First-principles data

Compound, Symmetry, System, Theory, Remark, Result
BN, "F-43m, No. 216", "silicon interstitial defect (Si_i), chemical potentials referenced to the elemental phases", r2SCAN with HSE06 band edges, a lower state may be missing; the guest may have taken a host atom's site; not checked against measurements, most stable charge with Fermi level in mid gap 1 e
"H2S-covered zinc-blende ZnS(110) (one molecule per topmost Zn, degree of dissociation into SH and H equal to 1/3)", -, "band of the scissor of SH2 bonded to Zn (the higher in wavenumber of 2 such; one mode per cell) at the reacting site after the step S-H* + SiMe3(NMe2) → S-SiMe3* + HNMe2, computational cell 1.2 nm² in area", DFT (PBEsol), the product may have lower forms, harmonic wavenumber 1110 cm-1